Li2TiGeO5 in P4/nmm by HSEsol -> mean atomic volume 10 A^3/atom